Calculated properties

rocksalt TlCl (Fm3̄m); r2SCAN+rVV10; formation energy from the elements: -1.18 eV atom⁻¹; vs measured: TlCl (Pm-3m): formation enthalpy = -204.1 kJ/mol (298 K)